{"compound": "AuCu3-type ThSn3", "space_group": "Pm-3m", "method": "GGA-PBEsol", "Hill-averaged shear modulus G_H [GPa]": 35.35, "E_Hill [GPa]": 92.18, "elastic constant C11 [GPa]": 108.9, "elastic constant C12 [GPa]": 62.96, "elastic constant C44 [GPa]": 47.21, "VRH Poisson's ratio": 0.304}
{"compound": "wurtzite InAs", "space_group": "P63mc", "system": "-3% biaxial strain in the (0001) plane", "method": "GFN1-xTB (tight binding)", "ΔE vs. the undeformed cell [meV/atom]": 13.57, "⟨σ_∥⟩ (tension positive) [GPa]": -2.601}